{"compound": "alpha-quartz SiO2", "space_group": "P3221", "system": "Zn on Si's site, charge -1, spin 1/2, about C2 symmetry", "method": "DD-PBE0 on HSE06 geometries", "net spin on all the O atoms [electrons]": 0.85, "net spin on all the Si atoms [electrons]": 0.00, "net spin on all the Zn atoms [electrons]": 0.15}
{"compound": "wurtzite ZnO", "system": "Zn-site Ru (Ru_Zn), +3 charge state, S = 1/2, symmetry close to Cs", "method": "r2SCAN on HSE06 geometries", "net spin on all the O atoms [electrons]": 0.29, "net spin on all the Ru atoms [electrons]": 0.67, "net spin on all the Zn atoms [electrons]": 0.03}
{"compound": "baddeleyite (ZrO2)", "system": "Zr self-interstitial (Zr_i), defect charge +3, electron spin 1/2, point symmetry ~C1", "method": "r2SCAN on HSE06 geometries", "net spin on all the O atoms [electrons]": 0.24, "net spin on all the Zr atoms [electrons]": 0.76}